Calculated properties

At the r²SCAN+U level, In2UMoO8 (Cmmm) shows a hole effective mass along the a axis of 4.1 m₀, a m*h,b of 6.3 m₀ and a hole mass parallel to the c-axis of 8.1 m₀.
At the r²SCAN+rVV10 level, MgCa5Br12 (C2/m, monoclinic) shows a mh* (⊥ ab plane) of 0.58 m₀, a hole effective mass along the a axis of 2.8 m₀ and a m*h,b of 2.8 m₀.
At the r2SCAN level, SrP5 (P2_1, monoclinic) shows a m*h,b of 0.72 m₀, a hole effective mass along a direction 6° from [10−1] of 2.5 m₀ and a hole effective mass along a direction 10° from [101] of 3.9 m₀.
At the r²SCAN+rVV10 level, Ag2SeBr8 (P-1, triclinic) shows an effective hole mass along a direction 3° from the a axis of 0.90 m₀, a hole effective mass along a direction 18° from [011] of 2.2 m₀ and a hole effective mass along a direction 8° from [01−1] of 5.5 m₀.
According to r²SCAN+rVV10, Ho2NdCs3Se6 (C2/m, monoclinic) has a hole effective mass along the a axis of 0.56 m₀, a m*h,b of 0.56 m₀ and a mh* (⊥ ab plane) of 3.9 m₀.
At the r2SCAN level, VBa2N3 (Cmce, orthorhombic) shows a hole effective mass along the a axis of 1.4 m₀, a hole mass parallel to the c-axis of 2.1 m₀ and a m*h,b of 2.2 m₀.
According to r²SCAN+U+rVV10, In2MnBr6Cl2 (C2/m, monoclinic) has a m*h,b of 9.9 m₀ and an effective mass of holes at 28° to the c-axis of 16 m₀.
According to r2SCAN, Pu3CrK2O12 (C2/m, monoclinic) has an effective mass of holes at 16° to the c-axis of 2.0 m₀, a hole mass 16° off the bc-plane normal of 7.1 m₀ and a m*h,b of 7.3 m₀.